## Y2Mo2O7 pyrochlore, Mo-site In (In_Mo), 1 in 8
DFT-HSE06 results
net spin moment of the cell: 13 μB
largest spin moment on one atom: 1.350 μB

## LaRuGe (space group P4/nmm)
DFT-HSE06 results
density of states within about 0.2 eV of the Fermi level: 0.654 states/eV per atom

## TiIr2In (space group P4/mmm), (110) face, 10.5 Å film
r²SCAN+rVV10 results
surface energy: 2.24 J/m2

## BaIrIn2 (space group R3m), (11-20) face, 7.0 Å film
DFT-r2SCAN results
calculated band gap: 0.00 eV

## Li2PbMnCl6 (space group R-3)
BEEF-vdW results
mean electron mass: 1.89 m_e

## ordered ZnSe0.125Te0.875 (space group P3m1), neutral interstitial H atom (H_i), 48-atom cell
DFT-r2SCAN results
remark: doubtful: the moment doesn't fit the electron count, so bands are partly filled on this k-mesh
net spin moment of the cell: 0.646 μB
largest spin moment on one atom: 0.184 μB

## BiSBr (space group P21/m), sheet, 1 layer
rVV10 results
mean electron mass: 0.27 m_e

## Rh8Pt, (110) film, about 11 Å thick ({100} on the underlying cubic axes), with Co for the outermost Rh
DFT-r2SCAN results
net moment: 0.89 μB/atom

## geikielite (magnesium metatitanate), Ti-site Cr (Cr_Ti), 1 in 8
DFT-r2SCAN results
substitution energy: 4.05 eV

## calcium difluoride (CaF2) (space group P-62m), neutral Ca vacancy (V_Ca) (site 1 of 2), 27-atom cell, F-rich
SevenNet-0 (machine-learned potential) results
defect formation energy: 1.80 eV

## PtAu5Ag4 (space group P4/mmm), (101) face, 11.3 Å film
DFT-r2SCAN results
remark: doubtful
density of states within about 0.2 eV of the Fermi level: 0.396 states/eV per atom

## Sn2S3Se (space group P-1), sheet, 1 layer
HSE06+D3 results
remark: doubtful
hole mass (harmonic mean over directions): 0.463 m_e

## NbW3Si8 (space group P4/mmm), neutral Si vacancy (site 4 of 4), 48-atom cell
DFT-r2SCAN results
mean outward shift of the defect site's first shell of neighbours: -0.004 Å
largest shift of a host atom: 0.059 Å

## ordered Rb0.5K0.5GeH3 (space group Pm)
DFT-PBEsol results
longitudinal speed of sound in a polycrystal: 2.916 km/s
transverse speed of sound in a polycrystal: 1.680 km/s
elastic Debye temperature: 216.2 K

## Cu2NiAg3Al2 (space group Pm)
DFT-r2SCAN results
density of states within about 0.4 eV of the Fermi level: 0.348 states/eV per atom
energy of mixing from Cu3Ag3Al2 and Ni3Ag3Al2 in the Pmm2 structure: -6.998 meV/atom

## Cu2Sb3 (space group R-3c)
DFT-r2SCAN results
energy of formation: 0.11 eV/atom